According to r²SCAN, Ni7Al (I4/mmm) (biaxial ε∥ = -1.5%, (100) plane) has a lattice constant c of 13.82 Å, a density of 8.563 g/cm³, a mean distance to the nearest neighbour of 2.427 Å, a shortest distance from Ni to its first shell of neighbours of 2.407 Å, a longest distance from Ni to its first shell of neighbours of 2.503 Å and a strain normal to the (100) plane of 1.724 %.